DFT results

dangling bond on a Ga atom bonded to three N, with H added, near the interface of Si3N4 on the polar orientations of GaN, 0.6 Å into the GaN from interface 1, the Ga face, (0001), of GaN against Si3N4
functional: HSE06
remark: one site in one model; a metastable level; a lower structure may be missing; the passivant doesn't stay bonded at the defect; a form with H as a separate proton is probably lower; the defect moves or rebonds away from this site; this method missed its lab check
-1/-2 trap level above the GaN valence band edge: 1.20 eV

V_Ga near the interface of SiO2 on the polar faces of GaN, 3.3 Å into the GaN from interface 1, the Ga face, (0001), of GaN against SiO2
functional: HSE06
remark: one site in one model; a metastable level; a broken-symmetry spin state; this method missed its lab check
+1/0 trap level above the GaN valence band edge: 0.52 eV